ordered CuS0.8Te0.2 [R3m, rhombohedral] was studied in r2SCAN meta-GGA, where its theoretical band gap equals 0.0 eV.
monoclinic nitrogen dioxide [P21/c, monoclinic] was studied in r²SCAN+D3(BJ), where its theoretical band gap equals 3.0 eV.